Within HSE, Li2PbF6 (P-31m) is found to have a cell volume per atom of 11.4 Å³/atom.
Within DFT-LDA, the Be-Zn compound Be5Zn (F-43m) is found to have a cell volume per atom of 8.6 Å³/atom.
LiYS2 (lithium yttrium sulfide) (P4/mmm) was studied in vdW-DF-cx, where its cell volume per atom equals 19.9 Å³/atom.
orthorhombic SrCuO2 (-2% biaxial strain in the (010) plane) was studied in GGA-PBEsol, where its cell volume per atom equals 13.6 Å³/atom.